Calculated properties

| Compound | Symmetry | Case | Method | Remark | Result | observed |
|---|---|---|---|---|---|---|
| Ti2Li | I4/mmm, #139 | - | PBE | - | electronic density of states near the Fermi level (within about 0.2 eV) 0.826 states/eV per atom; Fermi-surface average of v_F 2.896 10⁵ m/s; orientationally averaged unscreened plasma frequency 3.486 eV; intraband plasma energy for polarisation parallel to the basal plane 3.299 eV; intraband plasma energy for polarisation parallel to the c axis 3.832 eV; direction-averaged ρλ 15.26 10⁻¹⁶ Ω m² | - |
| WTaCuAl5 | P4/mmm | - | PBE | - | electronic density of states near the Fermi level (within about 0.2 eV) 0.380 states/eV per atom | - |
| AuCuIn2 | P-3m1 | - | r2SCAN | - | electronic density of states near the Fermi level (within about 0.2 eV) 0.417 states/eV per atom; Fermi-surface average of v_F 10.33 10⁵ m/s; G_VRH 17.78 GPa; VRH Young's modulus 49.84 GPa; elastic modulus C11 94.55 GPa; elastic modulus C12 80.01 GPa | - |
| Ru2Al3 | I4/mmm | - | r2SCAN | - | electronic density of states near the Fermi level (within about 0.2 eV) 0.239 states/eV per atom; orientationally averaged unscreened plasma frequency 4.420 eV; intraband plasma energy for polarisation parallel to the basal plane 4.955 eV; intraband plasma energy for polarisation parallel to the c axis 3.083 eV; direction-averaged ρλ 16.91 10⁻¹⁶ Ω m²; ab-plane ρ × λ 13.75 10⁻¹⁶ Ω m² | - |
| HfZr2C3 | I4/mmm, #139 | lattice fixed to that of HfTa2C3 | PBEsol | - | electronic density of states near the Fermi level (within about 0.2 eV) 0.130 states/eV per atom; intraband plasma energy for polarisation parallel to the c axis 3.404 eV; direction-averaged ρλ 27.48 10⁻¹⁶ Ω m²; ab-plane ρ × λ 27.45 10⁻¹⁶ Ω m²; ρ × λ parallel to the c axis 27.54 10⁻¹⁶ Ω m² | - |
| NbTiMo2 | Cmmm, #65 | lattice fixed to that of NbWMo2 | revTPSS | - | electronic density of states near the Fermi level (within about 0.2 eV) 1.078 states/eV per atom; Fermi-surface average of v_F 3.997 10⁵ m/s | - |
| TiRuPtSi2 | I-4m2, #119 | lattice fixed to that of ZrRuPtSi2 | PBEsol | - | electronic density of states near the Fermi level (within about 0.2 eV) 0.541 states/eV per atom; orientationally averaged unscreened plasma frequency 4.260 eV; intraband plasma energy for polarisation parallel to the basal plane 3.735 eV; intraband plasma energy for polarisation parallel to the c axis 5.153 eV; direction-averaged ρλ 12.56 10⁻¹⁶ Ω m²; ab-plane ρ × λ 15.56 10⁻¹⁶ Ω m² | - |
| WGe2Ru | Fm-3m, #225 | - | PBE | - | electronic density of states near the Fermi level (within about 0.2 eV) 1.186 states/eV per atom; Fermi-surface average of v_F 3.386 10⁵ m/s; G_VRH 39.16 GPa; VRH Young's modulus 110.4 GPa; elastic modulus C11 297.2 GPa; elastic modulus C12 155.6 GPa | - |
| B11 TiAg | P4/nmm | - | revPBE | - | electronic density of states near the Fermi level (within about 0.2 eV) 0.454 states/eV per atom; Fermi-surface average of v_F 4.016 10⁵ m/s | - |
| L1₁-ordered PtCu | - | - | LDA | - | electronic density of states near the Fermi level (within about 0.2 eV) 0.430 states/eV per atom; Fermi-surface average of v_F 7.351 10⁵ m/s | - |
| Au3Pb | Pm-3m, #221 | lattice fixed to that of Pd3Pb | PBEsol+SOC | - | electronic density of states near the Fermi level (within about 0.2 eV) 0.337 states/eV per atom | - |
| ZrVC | R3m, #160 | - | LDA | - | electronic density of states near the Fermi level (within about 0.2 eV) 0.808 states/eV per atom; Fermi-surface average of v_F 3.129 10⁵ m/s | - |
| TiAlN2 | P4/mmm, #123 | - | PBEsol | - | electronic density of states near the Fermi level (within about 0.2 eV) 0.257 states/eV per atom; Fermi-surface average of v_F 6.617 10⁵ m/s; G_VRH 194.6 GPa; VRH Young's modulus 472.0 GPa; elastic modulus C11 572.7 GPa; elastic modulus C12 120.2 GPa | Ti0.5Al0.5N (alloy): Young's modulus = 450 GPa (film, sputtered coating, approximate value, residual stress -1.5 GPa) |
| YPb3 | Pm-3m, #221 | - | r2SCAN | doubtful | electronic density of states near the Fermi level (within about 0.2 eV) 0.496 states/eV per atom; Fermi-surface average of v_F 6.599 10⁵ m/s | - |
| hcp elemental magnesium | P63/mmc, #194 | - | r2SCAN | - | electronic density of states near the Fermi level (within about 0.2 eV) 0.388 states/eV per atom; G_VRH 22.95 GPa; VRH Young's modulus 57.72 GPa; elastic modulus C11 70.52 GPa; elastic modulus C12 27.20 GPa; elastic modulus C13 21.26 GPa | shear modulus = 17.2 GPa (293 K), Young's modulus = 45 GPa (hexagonal), C11 = 58.6 GPa (single crystal), C12 = 25.91 GPa (hcp, 80 K), C13 = 21 GPa (hcp, 298 K) |
| full-Heusler ScAu2Al | - | - | PBEsol | - | electronic density of states near the Fermi level (within about 0.2 eV) 0.446 states/eV per atom; Fermi-surface average of v_F 7.033 10⁵ m/s; G_VRH 25.67 GPa; VRH Young's modulus 72.30 GPa; elastic modulus C11 151.2 GPa; elastic modulus C12 121.7 GPa | - |
| SbGaP2 | R3m, #160 | - | LDA | - | electronic density of states near the Fermi level (within about 0.2 eV) 0.161 states/eV per atom; Fermi-surface average of v_F 4.780 10⁵ m/s | - |
| γ-zirconium monohydride | - | +2.25% shear deformation between [001] and [100] | revPBE | - | electronic density of states near the Fermi level (within about 0.2 eV) 0.542 states/eV per atom; Fermi-surface average of v_F 3.070 10⁵ m/s; strain energy per atom 1.046 meV atom⁻¹; shear stress 1.102 GPa | - |
| TiTaC2 | P4/mmm, #123 | - | PBE | - | electronic density of states near the Fermi level (within about 0.2 eV) 0.299 states/eV per atom; Fermi-surface average of v_F 6.783 10⁵ m/s | - |
| TaC | P-62m | - | PBE | - | electronic density of states near the Fermi level (within about 0.2 eV) 0.643 states/eV per atom | - |
| D022 titanium trialuminide | I4/mmm, #139 | - | r2SCAN | - | electronic density of states near the Fermi level (within about 0.2 eV) 0.404 states/eV per atom; Fermi-surface average of v_F 4.999 10⁵ m/s; orientationally averaged unscreened plasma frequency 4.412 eV; intraband plasma energy for polarisation parallel to the basal plane 4.553 eV; intraband plasma energy for polarisation parallel to the c axis 4.113 eV; direction-averaged ρλ 14.35 10⁻¹⁶ Ω m² | - |
| cubic Laves phase LaRh2 | - | lattice fixed to that of LaPt2 | PBE | doubtful | electronic density of states near the Fermi level (within about 0.2 eV) 0.602 states/eV per atom | - |
| CuAl3 | Pm-3m, #221 | - | rev-vdW-DF2 | - | electronic density of states near the Fermi level (within about 0.2 eV) 0.344 states/eV per atom; Fermi-surface average of v_F 12.94 10⁵ m/s | - |
| TiTa3 | Cmmm, #65 | - | LDA | - | electronic density of states near the Fermi level (within about 0.2 eV) 1.613 states/eV per atom; Fermi-surface average of v_F 3.476 10⁵ m/s | - |
| gold dialuminide | Fm-3m, #225 | lattice fixed to that of PtAl2 | r2SCAN | - | electronic density of states near the Fermi level (within about 0.2 eV) 0.280 states/eV per atom; Fermi-surface average of v_F 11.37 10⁵ m/s | - |
| B2 nickel monoaluminide | Pm-3m, #221 | - | PBE | - | electronic density of states near the Fermi level (within about 0.2 eV) 0.427 states/eV per atom; Fermi-surface average of v_F 6.888 10⁵ m/s | - |
| B1 zirconium(IV) carbide | - | - | PBE | - | electronic density of states near the Fermi level (within about 0.2 eV) 0.153 states/eV per atom; Fermi-surface average of v_F 5.581 10⁵ m/s | - |
| TaRhCoAl | P4mm, #99 | - | r2SCAN | - | electronic density of states near the Fermi level (within about 0.2 eV) 0.590 states/eV per atom; Fermi-surface average of v_F 4.552 10⁵ m/s | - |
| CrB-type tantalum monoboride | - | - | revPBE | - | electronic density of states near the Fermi level (within about 0.2 eV) 0.205 states/eV per atom; Fermi-surface average of v_F 6.678 10⁵ m/s | - |
| Heusler TiRu2Al | Fm-3m | on the lattice of WRu2Al | r2SCAN | doubtful: the average over energy may be far from the value at the Fermi level itself, and can even change the other way | electronic density of states near the Fermi level (within about 0.2 eV) 0.890 states/eV per atom | - |
| D022 NbGa3 | - | +1.5% isotropic strain within the (001) plane | r2SCAN | - | electronic density of states near the Fermi level (within about 0.2 eV) 0.139 states/eV per atom; orientationally averaged unscreened plasma frequency 2.119 eV; intraband plasma energy for polarisation parallel to the basal plane 2.103 eV; intraband plasma energy for polarisation parallel to the c axis 2.150 eV; direction-averaged ρλ 52.22 10⁻¹⁶ Ω m²; ab-plane ρ × λ 57.87 10⁻¹⁶ Ω m² | - |
| Cu3Au-type ScPt3 | - | - | PBEsol | - | electronic density of states near the Fermi level (within about 0.2 eV) 0.681 states/eV per atom; Fermi-surface average of v_F 3.932 10⁵ m/s; G_VRH 109.1 GPa; VRH Young's modulus 282.3 GPa; elastic modulus C11 334.8 GPa; elastic modulus C12 174.8 GPa | - |